1. Ge1 N4 Ta5 [P-6m2, no. 187]: r²SCAN spin polarization of the current (negative for minority spin) 0.00 %, minimum plasma frequency over all directions 0.73 eV, ħω_p (largest principal component) 3.62 eV, product of bulk resistivity and electron mean free path 28.7 10⁻¹⁶ Ω m², (ρλ)_min (best transport axis) 20.0 10⁻¹⁶ Ω m², (ρλ)_max (worst axis) 220.2 10⁻¹⁶ Ω m²